Calculated properties

formula	symmetry	method	result
InLiAg<sub>2</sub>Br<sub>2</sub>Cl<sub>4</sub>	P1, No. 1	r²SCAN	lowest optical phonon at the zone centre (negative if imaginary) 34.05 cm⁻¹; mean electronic relative permittivity 3.564; long-wavelength refractive index (mean over directions) 1.888
Pb<sub>6</sub>SSe<sub>5</sub>	C2/m, No. 12	r²SCAN	lowest optical phonon at the zone centre (negative if imaginary) 13.50 cm⁻¹